Calculated properties

* WRe2N3 (P4/mmm): r2SCAN meta-GGA density 14.88 g/cm^3, energy above the lowest-energy combination of other phases 68 meV/atom, cohesive energy 6.45 eV per atom, density of states at the Fermi energy 0.32 per eV per atom
* cubic NaSr₄B₃N₆ (Im3̄m, No. 229): r2SCAN+rVV10 density 3.85 g/cm^3, energy above the lowest-energy combination of other phases -63 meV/atom, cohesive energy 5.34 eV per atom; vs measured: density = 3.754 g/cm³ (cubic, calculated from X-ray cell)
* trigonal Pt₂In₃ (P3̄m1, No. 164): r2SCAN+rVV10 density 12.29 g/cm^3, energy above the lowest-energy combination of other phases 0 meV/atom, cohesive energy 4.63 eV per atom, density of states at the Fermi energy 0.20 per eV per atom
* orthorhombic Cd₂GeAs₄ (Pnma, No. 62): r2SCAN meta-GGA density 5.72 g/cm^3, energy above the lowest-energy combination of other phases 2 meV/atom, cohesive energy 2.65 eV per atom
* orthorhombic Zn₃Sn₂O₇ (Cmc2₁, No. 36): r2SCAN meta-GGA density 6.82 g/cm^3, energy above the lowest-energy combination of other phases 55 meV/atom, cohesive energy 4.27 eV per atom
* TiO2 (P21/m): r2SCAN meta-GGA density 3.80 g/cm^3, energy above the lowest-energy combination of other phases 112 meV/atom, cohesive energy 6.67 eV per atom; vs measured: TiO2 (rutile, P42/mnm): cohesive energy = 6.5805 eV per atom (0 K); TiO2 (tetragonal): density = 4.25 g/cm³ (theoretical (fully dense))
* hexagonal MgPtGe (P6̄2m, No. 189): DFT (PBEsol) density 9.72 g/cm^3, density of states at the Fermi energy 0.35 per eV per atom
* Ti6SiN4 (Cmcm): r2SCAN meta-GGA density 5.05 g/cm^3, energy above the lowest-energy combination of other phases 35 meV/atom, cohesive energy 6.33 eV per atom, density of states at the Fermi energy 0.54 per eV per atom
* Mg2CuIn8 (P4/mmm): r2SCAN meta-GGA density 6.65 g/cm^3, energy above the lowest-energy combination of other phases 44 meV/atom, cohesive energy 2.45 eV per atom, density of states at the Fermi energy 0.39 per eV per atom
* tetragonal Zr₃Pd₆In (P4/mmm, No. 123): r2SCAN meta-GGA density 9.71 g/cm^3, cohesive energy 5.15 eV per atom, density of states at the Fermi energy 0.685 per eV per atom
* monoclinic Ti₃Pt₂₅ (P2/m, No. 10): r2SCAN meta-GGA density 19.57 g/cm^3, cohesive energy 6.00 eV per atom, density of states at the Fermi energy 0.994 per eV per atom
* tetragonal La₂Pt₂In (P4/mbm, No. 127): r2SCAN+rVV10 density 10.65 g/cm^3, energy above the lowest-energy combination of other phases 13 meV/atom, cohesive energy 5.81 eV per atom, density of states at the Fermi energy 0.59 per eV per atom
* trigonal LaIn₅(BO₃)₆ (P3̄, No. 147): r2SCAN meta-GGA density 5.35 g/cm^3, energy above the lowest-energy combination of other phases 12 meV/atom, cohesive energy 5.92 eV per atom
* trigonal PdHf₈C₄Br₈ (P3m1, No. 156): DFT (PBEsol) density 8.89 g/cm^3, energy above the lowest-energy combination of other phases 139 meV/atom, density of states at the Fermi energy 0.16 per eV per atom
* tetragonal Ni₃P₂ (I4/mmm, No. 139): r2SCAN meta-GGA density 5.99 g/cm^3, energy above the lowest-energy combination of other phases 30 meV/atom, cohesive energy 4.63 eV per atom, density of states at the Fermi energy 0.63 per eV per atom
* orthorhombic SrAgAsS₃ (Pmn2₁, No. 31): r2SCAN meta-GGA density 3.99 g/cm^3, cohesive energy 3.67 eV per atom
* hexagonal Sc₆GeS₅ (P6₃22, No. 182): DFT (PBEsol) density 3.92 g/cm^3, energy above the lowest-energy combination of other phases 16 meV/atom, density of states at the Fermi energy 0.38 per eV per atom
* orthorhombic Ge₂Si (Imma, No. 74): r2SCAN meta-GGA density 4.40 g/cm^3, energy above the lowest-energy combination of other phases 7 meV/atom, cohesive energy 4.13 eV per atom
* YFe11Si (Imm2): DFT (PBEsol) density 7.78 g/cm^3, energy above the lowest-energy combination of other phases 53 meV/atom, density of states at the Fermi energy 1.04 per eV per atom
* triclinic Bi₃SnTa₃WO₁₆ (P1̄, No. 2): r2SCAN meta-GGA density 8.63 g/cm^3, energy above the lowest-energy combination of other phases 16 meV/atom, cohesive energy 5.96 eV per atom
* Bi5Hf2Ta15Nb2O54 (P1): r2SCANh density 8.52 g/cm^3
* monoclinic ordered ZnGeAs₀.₅P₁.₅ (C2, No. 5): r2SCAN meta-GGA density 4.49 g/cm^3, energy above the lowest-energy combination of other phases 4 meV/atom, cohesive energy 3.24 eV per atom
* monoclinic W₁₀Ge₁₀Si₉ (C2/m, No. 12), no spin: r2SCAN meta-GGA density 10.72 g/cm^3, cohesive energy 5.61 eV per atom, density of states at the Fermi energy 0.136 per eV per atom
* tetragonal NiCu₂Be₂Ga (I4/mmm, No. 139): r2SCAN meta-GGA density 7.05 g/cm^3, energy above the lowest-energy combination of other phases 52 meV/atom, cohesive energy 4.01 eV per atom, density of states at the Fermi energy 0.29 per eV per atom
* orthorhombic Re₂OsCu (Cmcm, No. 63): r2SCAN meta-GGA density 18.98 g/cm^3, cohesive energy 6.60 eV per atom, density of states at the Fermi energy 0.648 per eV per atom
* monoclinic CuSi₄P₃ (Cm, No. 8): r2SCAN meta-GGA density 3.05 g/cm^3, energy above the lowest-energy combination of other phases 50 meV/atom, cohesive energy 4.25 eV per atom
* rhombohedral Ti₃V₂Ru₂ (R3̄m, No. 166): r2SCAN meta-GGA density 7.32 g/cm^3, energy above the lowest-energy combination of other phases -11 meV/atom, cohesive energy 5.65 eV per atom, density of states at the Fermi energy 0.46 per eV per atom
* tetragonal TiPt₂Cd (P4/mmm, No. 123): r2SCAN meta-GGA density 14.06 g/cm^3, cohesive energy 5.05 eV per atom, density of states at the Fermi energy 0.434 per eV per atom
* monoclinic NiCoTe₄ (P2/m, No. 10): r2SCAN meta-GGA density 7.65 g/cm^3, energy above the lowest-energy combination of other phases 59 meV/atom, cohesive energy 3.22 eV per atom, density of states at the Fermi energy 0.56 per eV per atom
* trigonal Ba₃Nb₆Si₄O₂₆ (P31m, No. 157): r2SCAN meta-GGA density 4.51 g/cm^3, energy above the lowest-energy combination of other phases -17 meV/atom, cohesive energy 6.63 eV per atom
* monoclinic AgAu₂ (P2/m, No. 10), no spin: r2SCAN meta-GGA density 15.95 g/cm^3, cohesive energy 3.29 eV per atom, density of states at the Fermi energy 0.244 per eV per atom
* tetragonal Fe₅Pt₄Au (P4/m, No. 83): r2SCAN meta-GGA density 14.80 g/cm^3, energy above the lowest-energy combination of other phases 26 meV/atom, cohesive energy 5.20 eV per atom, density of states at the Fermi energy 0.55 per eV per atom